{"compound": "BaHfPb2O6", "space_group": "P4mm", "method": "PBEsol0", "theoretical smallest direct gap [eV]": 3.701}
{"compound": "VMn2", "space_group": "#139", "method": "HSE", "lowest optical phonon at the zone centre (negative if imaginary) [cm⁻¹]": 167.6}
{"compound": "Ga2NP", "space_group": "#156", "method": "HISS", "volume [Å³/atom]": 15}
{"compound": "Ga4Se3S", "space_group": "#186", "system": "(0001) biaxial strain, ε = -2.4%", "method": "DD-r²SCANH", "theoretical smallest direct gap [eV]": 2.999}
{"compound": "Si3GeSn2", "space_group": "#119", "system": "(001) biaxial strain, ε = +2%", "method": "r²SCAN", "strain normal to the (001) plane [%]": -1.595}
{"compound": "BSF", "space_group": "#160", "method": "ωB97X", "theoretical smallest direct gap [eV]": 11.18}
{"compound": "ScInGa2N4", "space_group": "#8", "method": "r²SCAN", "energy of formation [eV/atom]": -0.6}
{"compound": "tungsten(VI) sulfide", "space_group": "#204", "method": "r²SCAN", "density [g/cm³]": 6.077, "mean distance to the nearest neighbour [Å]": 2.354, "lattice constant a [Å]": 8.491, "mean distance from the S site to its 2 nearest neighbours [Å]": 2.354}
{"compound": "Sr2Au3Sn", "space_group": "R-3m", "method": "GGA-PBEsol", "bulk modulus [GPa]": 71}
{"compound": "Mn2FeSi", "space_group": "#123", "system": "in the Mn2FeZn lattice", "method": "GGA-PBEsol", "net moment [μB/atom]": 1.2}
{"compound": "La2Al3Ge", "space_group": "#25", "method": "OFR2", "theoretical band gap [eV]": 0.0}
{"compound": "Ca2BiNbO6", "space_group": "C2/m", "method": "TPSSh", "theoretical smallest direct gap [eV]": 2.846}